Calculations on the Hᵢ-Sn_Si complex in alpha-quartz silica (net charge -1 e) with DFT (r2SCAN) yield an atoms-in-molecules (AIM) charge of one silicon atom 3.4 Å from the defect's center of 3.21 e, an atoms-in-molecules (AIM) charge of one oxygen atom 3.7 Å from the defect's center of -1.61 e, an atoms-in-molecules (AIM) charge of one oxygen atom 3.8 Å from the defect's center of -1.62 e, an O Bader charge averaged over 2 atoms located 4.1 Å from the center of the defect of -1.64 e, an atoms-in-molecules (AIM) charge of one oxygen atom 4.2 Å from the defect's center of -1.62 e and an atoms-in-molecules (AIM) charge of one oxygen atom 4.4 Å from the defect's center of -1.63 e.
With r2SCAN on r2SCAN+rVV10 geometries, we obtain for a surface Si atom (bonded to H and 3 Si; 0.3 Å below the adsorbate-free surface's top heavy atom) beside reacted MeSH (split into CH3S (on Si) and H (on Si)) on bare Si(100) slab with p(2×2) dimer buckling (adsorbed at an areal density of 0.85/nm²) (remark: other products may be lower) a Bader atomic charge q(Si) in the electronic ground state of 0.68 e and a QTAIM charge of Si in the presence of the core hole, including the hole's charge of -0.71 e.